| crystal | symmetry | theory | theoretical bandgap [eV] |
|---|---|---|---|
| CdSnGeO5 | C2/c | r2SCAN | 2.37 |